With GGA-PBEsol, we obtain for a neutral arsenic vacancy (V_As) in CsNa₂As (Pmmn, no. 59) (32-atom cell) (remark: doubtful: the moment doesn't fit the electron count, so bands are partly filled on this k-mesh) a total spin magnetic moment of the cell of 0.747 μ_B and a maximum spin magnetic moment on a single atom of 0.027 μ_B.